{"formula": "orthorhombic TaNb7N8", "sg": "#42", "xc": "revTPSS", "electronic density of states near the Fermi level (within about 0.4 eV) [states/eV per atom]": 0.109}
{"formula": "orthorhombic Sb (antimony)", "sg": "#65", "xc": "TPSS", "theoretical band-gap energy [eV]": 0.00, "experimental value": "Sb (amorphous): band gap = 0.1 eV"}
{"formula": "Fe2C", "sg": "Pnnm", "case": "+1.5% biaxial strain in the (100) plane", "xc": "GGA-PBEsol", "electronic density of states near the Fermi level (within about 0.2 eV) [states/eV per atom]": 0.811, "spin polarization around the Fermi energy [%]": -52.85, "maximum local spin moment [μB]": 1.641, "mean biaxial stress (tension positive) [GPa]": 4.581}
{"formula": "trigonal Y2HgSe4", "sg": "#156", "case": "P = 1.5 GPa", "xc": "GGA-PBEsol", "unit cell dimension a [Å]": 4.612, "lattice constant c [Å]": 12.08, "mass density [g/cc]": 5.181, "⟨d_NN⟩ [Å]": 2.617, "average nearest-neighbor distance at the 4-coordinate Hg site [Å]": 2.717}
{"formula": "K2AuAs", "sg": "Cmcm", "case": "+2% biaxial strain in the (001) plane, other dimensions held", "xc": "GLLB-SC", "m_e* [m_e]": 0.37}
{"formula": "Ta2VC2", "sg": "R-3m", "xc": "GGA-PBEsol", "ΔE_f [eV per atom]": -0.60}
{"formula": "ThZn4C4", "sg": "I4/m", "case": "on the lattice of ThAl4C4", "xc": "r2SCAN meta-GGA", "electronic density of states near the Fermi level (within about 0.2 eV) [states/eV per atom]": 0.711, "elastic tensor component C11 [GPa]": 184.8, "elastic tensor component C12 [GPa]": 142.3, "elastic tensor component C13 [GPa]": 132.1, "elastic tensor component C33 [GPa]": 261.4, "elastic tensor component C44 [GPa]": 8.80}
{"formula": "hexagonal K3Au3Bi2", "sg": "#187", "xc": "PBE+D3(BJ)", "electronic density of states near the Fermi level (within about 0.2 eV) [states/eV per atom]": 0.320}
{"formula": "orthorhombic Ru3Ir", "sg": "#44", "case": "-1.6% (100) biaxial strain", "xc": "r2SCAN+rVV10", "electronic density of states near the Fermi level (within about 0.2 eV) [states/eV per atom]": 0.729, "⟨v_F⟩ [10⁵ m/s]": 6.503}
{"formula": "monoclinic InAuS3", "sg": "#15", "xc": "r2SCAN meta-GGA", "m_e* [m_e]": 0.60}
{"formula": "monoclinic NaLi3H8N4", "sg": "#5", "xc": "GGA-PBEsol", "m_e* [m_e]": 0.52}
{"formula": "zinc-blende CdSe", "sg": "F-43m", "xc": "MACE-MPA-0 (machine-learned potential)", "shear modulus (VRH average) [GPa]": 12.49, "isotropic Young's modulus in the Voigt–Reuss–Hill (VRH) scheme [GPa]": 33.84, "elastic tensor component C11 [GPa]": 47.66, "elastic tensor component C12 [GPa]": 34.29, "elastic tensor component C44 [GPa]": 18.96, "Voigt-Reuss-Hill Poisson ratio ν_VRH": 0.354, "experimental value": "CdSe (F-43m): Young's modulus = 53 GPa (film, on GaSb (211)B substrate, nanoindentation); CdSe (P63mc): shear modulus = 15 GPa (polycrystal, 298 K), Poisson's ratio = 0.37"}